Calculated properties

When Sn3Se4 (C2/m, monoclinic) is calculated with OFR2, the average DOS within approximately ±0.2 eV of the Fermi level is 0.405 states/eV per atom. When Ga5AlSb3As3 (P3m1) is calculated with revPBE0, the V/N is 26 Å3/atom. We ran PET-MAD-S 1.6 (machine-learned potential) on Mg3HgZn2S6 (P1, triclinic) (P1 ordered phase, 50% dissimilar pairs) and found that its incompressibility is 63 GPa. When Ti3VNi4 (P4/mmm, tetragonal) is calculated with DFT (PBEsol), the mass density is 6.996 g/cm3, the avg. NN distance rNN is 2.530 Å, the lattice parameter a is 3.113 Å, the c-axis length is 10.52 Å and the Ni-site bond distance averaged over the first neighbor shell is 2.666 Å. We ran PET-OMat-S (machine-learned potential) on Cu2InAlSe4 (Aem2) and found that its transverse sound velocity vt of the polycrystalline aggregate is 2.102 km s⁻¹ and its ΘD (elastic) is 243.6 K. When BaSr2Bi2O6 (I4/mmm, tetragonal) is calculated with DFT (PBEsol), the V/N is 18 Å3/atom. We ran TM on FeSi2 (P6/mmm, hexagonal) and found that its average DOS within approximately ±0.2 eV of the Fermi level is 0.474 states/eV per atom, its Fermi-surface average of vF is 5.551 10⁵ m/s, its spin polarization P close to the Fermi level is -21.41 %, its maximum site-projected spin moment is 2.381 μ_B and its structural energy difference relative to the Cmce form is 639.6 meV/atom. We ran DFT (LDA) on Ge5Se5S (Cm, monoclinic) and found that its formation energy from the elements is -0.3 eV per atom.